Computed values

Calculations on a free-standing (-111) film of 6 cation layers cut from monoclinic (P21/c) ZrO2 (with 2 H2O taken up on each face, doped with 1 Ti for Zr per 44 Å² cell, dopants in the middle layers) with LDA on r2SCAN+rVV10 geometries (remark: not checked against measurements; sensitive to the arrangement of H) yield a magnitude of the doping-induced change in the vacuum-level step of 0.07 eV.